zinc-blende GaAs [F-43m], Sb on Ga's site, charge 0, atom: As with 3 Ga at 2.47 Å and 1 Sb at 2.69 Å, 2.7 Å from the defect by r²SCAN => Bader charge of As (ground state) -0.62 e, change in the Bader charge of As (from the perfect crystal) 0.05 e